First-principles data

When a La-for-Zr substitution (La$_{Zr}$) in polar orthorhombic zirconium dioxide is calculated with DD-RSH-CAM (remark: this method missed its lab check), the highest thermodynamically stable charge state is 1 e and the lowest stable charge state is -1 e. When gaseous AlF3(OMe2) (name: (dimethyl ether)trifluoroaluminium) is calculated with r2SCAN-D4//ωB97X-D3(BJ) (remark: not checked against measurements; the ion is at best metastable; a dipole-bound anion wouldn't show in this basis), the adiabatic EA (anion relaxes to weakly associated fragments) is -0.20 eV. We ran r2SCAN on Mo at the (10-13)[1-210] symmetric tilt grain boundary in hcp Ru (one solute atom per 0.67 nm²) (remark: only its sign was checked against measurements; the host has moments that may be an artifact) and found that its ΔW$_{sep}$ per solute atom (Rice-Wang), as-cleaved solute site, negative for embrittlement is 0.24 eV and its change in work of separation per unit area (solute left in its as-cleaved position) is 0.06 J/m^2. When an adlayer of OH on Cu(111) (0.9 nm² cell) is calculated with rev-vdW-DF2 (remark: at best metastable in rev-vdW-DF2), the average formation energy per adsorbed species at 11.1 per square nanometre, relative to H$_2$O and H$_2$ in the gas phase is 0.09 eV. When a C–N defect pair (C$_{Si}$–N$_{O}$) in low quartz (silica) (charge 0, C1 symmetry, local vibrational mode: the highest of 4, in a phonon gap) is calculated with r2SCAN (remark: its lab check passed, but had no case like this), the harmonic vibrational frequency shift on substituting ¹³C for the defect's ¹²C is -17.3 1/cm and the ¹⁶O → ¹⁸O isotope shift of the harmonic frequency for an O atom 1.40 Å from the defect C atom is -5.4 1/cm. When a surface Hf atom (bonded to 5 O, and to 2 O of the adsorbate; 1.1 Å below the adsorbate-free surface's top heavy atom) beside reacted acetic acid (split into C2H3O (on Hf and O) and OH (on Hf)) on bare, unpassivated (001) surface of the monoclinic polymorph of HfO$_2$ (coverage 0.95 per nm²) is calculated with PBEsol ΔSCF on r2SCAN+rVV10 geometries (remark: its lab check passed, but had no case like this; the surface is metastable, as it has a lower form; its calibration, in a metal, may not carry over; other products may be lower; less sure for a transition metal in a compound), the Hf 4f7/2 binding energy (referenced to the vacuum level of the adsorbate-free surface, calibrated to one measured line) is 21.90 eV. We ran detailed balance with unit sticking on r2SCAN+rVV10//rev-vdW-DF2 on CH$_3$CH(CH$_3$)CH$_3$ on Al-terminated gamma-TiAl(110) (remark: the same calculation in rev-vdW-DF2 missed its lab check on binding energies; the slab's lower magnetic state isn't used) and found that its desorption rate constant at 200 °C, log10(k/s⁻¹) is 12.2, its desorption rate constant at 300 °C, log10(k/s⁻¹) is 12.6 and its desorption rate constant at 400 °C, log10(k/s⁻¹) is 12.8. When S/SiO$_2$ (one atom on a pristine free-standing hexagonal bilayer) (at the transition state for passing through) is calculated with r2SCAN+rVV10, the perpendicular distance to the sheet mid-plane is 1.84 Å, the Bader charge on S is -0.13 e, the magnetic moment in the PAW sphere of S is 1.07 μB, the d$_{min}$(guest S–sheet O) is 2.71 Å, the d$_{min}$(guest S–sheet Si) is 3.07 Å and the maximum displacement of the membrane atoms is 0.09 Å. When the gas-phase reaction Ir(allyl)(CO)2 → Ir(CO)2 + allyl is calculated with a collision-limit estimate on CCSD(T)//PBE0-D3(BJ) (remark: not checked against measurements; spin-orbit coupling is treated only roughly; the program warned about an electronic state), the common logarithm of an upper bound on the high-pressure-limit rate constant in s⁻¹ at 200 °C is -18.8, the common logarithm of an upper bound on the high-pressure-limit rate constant in s⁻¹ at 300 °C is -12.2 and the common logarithm of an upper bound on the high-pressure-limit rate constant in s⁻¹ at 400 °C is -7.6. When an O atom (bonded to 3 Ga; 2.65 Å from the defect) at an O vacancy holding two H (charge 0; as two H on metals; the missing O was bonded to 3 Ga; nearest metals Ga at 2.0 Å, Ga at 2.0 Å, Ga at 2.5 Å, Ga at 3.2 Å and Ga at 3.6 Å) in amorphous ternary oxide containing indium and gallium in a mole ratio of 1 to 5 is calculated with r2SCAN (remark: not checked against measurements; a learned potential made the glass; with the core hole its sign may differ), the initial-state O 1s core-level binding energy shift relative to the O average in the defect-free film is -0.12 eV and the initial-state O 1s core-level binding energy shift relative to the same atom in the defect-free structure is -0.31 eV. We ran B2GP-PLYP-D3(BJ)//ωB97X-D3(BJ) on the gas-phase dissociative ionization e⁻ + Ir(dmae) → Ir + dmae⁺ (rearranged) + 2 e⁻ (dmae: 2-dimethylaminoethoxo) (remark: not checked against measurements) and found that its thermochemical threshold at 0 K is 8.37 eV. We ran ωB97X-D3(BJ) on gaseous RhCp(OH2) (name: aqua(cyclopentadienyl)rhodium) and found that its smallest rhodium–carbon internuclear separation (central atom to ligand) is 2.211 Å, its longest Rh–C distance from the central atom to a ligand is 2.326 Å, its Rh–O interatomic distance is 2.280 Å and its Cnt–Rh–O angle (Cnt = cyclopentadienyl centroid) is 149 °. We ran CCSD(T) with measured sublimation enthalpies on the reaction Rh(CH2CHCHCH2)Cp(g) + 18 N2O(g) → Rh(s) + 9 CO2(g) + 11/2 H2(g) + 18 N2(g) and found that its reaction enthalpy at 298 K is -55.19 eV. We ran r2SCAN on an O atom (bonded to 2 In, 1 Ga and 1 Zn; 3.99 Å from the defect) at an O vacancy holding one H (charge +1; as H on metal; the missing O was bonded to 1 In and 3 Zn; nearest metals Zn at 1.9 Å, Zn at 1.9 Å, Zn at 1.9 Å, In at 2.4 Å and Zn at 3.4 Å) in a-In–Ga–Zn–O with cation ratio In:Ga:Zn = 1:1:4 (remark: such values missed their lab check; a learned potential made the glass) and found that its C_Q (e²qQ/h) of ¹⁷O is 1.78 MHz and its η (EFG) is 0.48. We ran r2SCAN-D4//ωB97X-D3(BJ) on gaseous FeI2(CO)2 (name: dicarbonyldiiodoiron) (remark: not checked against measurements; probably a little low, as the bonds to iodine come out too short) and found that its VDE of the anion is 3.23 eV. When an S atom (bonded to H and C, and to Mo of the surface; donating an H bond to O) of intact adsorbed MeSH on p(2×1)-O/Mo(110) (0.5 ML, threefold hollow) (coverage 0.89 per nm²) is calculated with r2SCAN ΔSCF on r2SCAN+rVV10 geometries (remark: not checked against measurements; at best metastable, as a reacted form is lower), the core-level S 2p3/2 binding-energy shift (relative to S bonded to H and C in gaseous MeSH, after adding the adsorbate-free surface's work function) is -0.57 eV, the initial-state part of the S 2p3/2 shift (relative to S bonded to H and C in gaseous MeSH, after adding the adsorbate-free surface's work function) is 2.50 eV and the final-state (screening) part of the S 2p3/2 shift (relative to S bonded to H and C in gaseous MeSH, after adding the adsorbate-free surface's work function) is -3.07 eV.